Compound  System  Functional  Minimum energy thermochemically required for the reaction at 0 K [eV]
gas-phase dissociative ionization e⁻ + CF3CH=CF2 → CF2=CH + CF3⁺ + 2 e⁻  parent molecule: 1,1,3,3,3-pentafluoropropene  ωB97M-V//ωB97X-D3(BJ)  13.75